Crystal & Symmetry & System & Theory & Remark & Result \\
\hline
InAl$_2$As$_3$ & #156 & -3% biaxial strain in the (0001) plane & revPBE+D3(BJ) & - & strain-induced change in total energy 21.28 meV/atom; mean in-plane stress σ$_∥$ (positive = tensile) -4.760 GPa \\
MgCu2GeTe4 & I-4 & - & PET-OMat-S (machine-learned potential) & - & lowest optical phonon frequency at Γ (imaginary shown as negative) 50.88 cm^-1 \\
ZrSi2O6 & C2 & +2% uniaxial strain along [100] & PET-OMAD-S (machine-learned potential) & - & strain-induced change in total energy 1.232 meV/atom; uniaxial tensile stress (negative in compression) 1.433 GPa \\
Na$_3$AsSe$_4$ & #114 & +2.25% biaxial strain in the (001) plane, other dimensions held & PET-OMat-S (machine-learned potential) & - & strain-induced change in total energy 3.435 meV/atom; mean in-plane stress σ$_∥$ (positive = tensile) 0.890 GPa \\
benitoite-type BaTiSi$_3$O$_9$ & - & -0.5% biaxial strain in the (10-10) plane & r²SCAN & - & computed energy gap 3.73 eV \\
CuGaSiO4 & Cc, #9 & +3% equibiaxial strain in (001) & r²SCAN & - & average volume per atom 11.7 Å³/atom \\
Ti3Mo3C2N4 & P-3m1 & - & r²SCAN & - & average volume per atom 10.2 Å³/atom \\
orthorhombic molybdenum(VI) oxide & - & - & LDA & doubtful: it includes the strain energy of another functional's geometry & energy relative to the P21/m phase -0.13 meV/atom \\